DFT results

Within GGA-PBEsol, InN$_{6}$Y$_{5}$ [P2/m] (+2.4% biaxial strain in the (010) plane, other dimensions held) is found to have a calculated direct band gap of 0.560 eV.
La$_{2}$O$_{3}$ (lanthanum oxide) [P-3m1] (at 8 GPa) was studied in GGA-PBEsol, where its calculated band gap E$_{g}$ equals 3.75 eV. As measured, La2O3 (P-3m1) at ambient pressure has a band gap of 6.0 eV.
Within r²SCAN, Pd$_{5}$SeZn [P4/mmm] is found to have a volume per atom of 15.6 Å3/atom.
Mg3Zn3S4Te2 [P3m1] was studied in r²SCAN, where its electron effective mass equals 0.21 m_0.
Within DFT-LDA, BCl$_{2}$KO$_{3}$Zn$_{2}$ [R32] (remark: without LO-TO splitting) is found to have a maximum zone-center phonon frequency (no LO-TO splitting) of 1280 cm⁻¹.
Within MACE-MPA-0 (machine-learned potential), ordered PbS$_{0.4}$Se$_{0.4}$Te$_{0.2}$ [R3m] (+2% uniaxial strain along [0001], other dimensions held) is found to have an E$_{strained}$ − E$_{unstrained}$ of 2.222 meV per atom and an applied uniaxial stress (σ > 0 for tension) of 1.070 GPa.
Within MS0, La2YSc [Pmmm] (remark: doubtful: it relaxed to a cell whose proportions differ from the given one's by over 8%) is found to have a volume per atom of 32.5 Å3/atom.
BeHg4STe4 [Imm2] was studied in r²SCAN, where its density equals 7.360 g/cc, its average nearest-neighbour interatomic distance equals 2.673 angstrom, its unit-cell edge length a equals 4.352 angstrom, its lattice parameter b equals 4.409 angstrom, its cell parameter along the c axis equals 31.84 angstrom and its average distance from the Be site to its 4 nearest neighbors equals 2.436 angstrom.
CaNi$_{2}$Zn$_{2}$ [I4/mmm] was studied in PET-OMat-S (machine-learned potential) (remark: without LO-TO splitting), where its maximum zone-center phonon frequency (no LO-TO splitting) equals 253 cm⁻¹.
AlCaNbO$_{6}$Sr [F-43m] was studied in HSE, where its E$_{f}$ equals -3.08 eV/atom.
AsBiO$_{6}$Sc$_{2}$ [R3m] was studied in r²SCAN (remark: doubtful: two programs disagree under PBEsol), where its double refraction (n$_{e}$ − n$_{o}$) equals -0.085.
Cl$_{6}$MgV$_{2}$ [C2/m] was studied in rVV10 (remark: not the ground state), where its E$_{f}$ equals -1.60 eV/atom.
Sc3BiSeTe5 [Cm] (+2% biaxial strain in the (100) plane, other dimensions held) was studied in r²SCAN+rVV10, where its average nearest-neighbour interatomic distance equals 2.889 angstrom, its distance from selenium to the closest atom in its first coordination shell equals 2.869 angstrom and its longest Se bond length in the first coordination shell equals 3.378 angstrom.
Within MACE-MPA-0 (machine-learned potential), CoFe$_{2}$ [Cmmm] is found to have a volume per atom of 11.7 Å3/atom.
Within PET-OMat-S (machine-learned potential), CdNY$_{3}$ [Pmmm] is found to have a softest optical mode frequency at q = 0 (negative if unstable) of 65.98 cm⁻¹.
Within LDA (VWN), AgRhS2 [R-3m] is found to have a calculated direct band gap of 0.860 eV.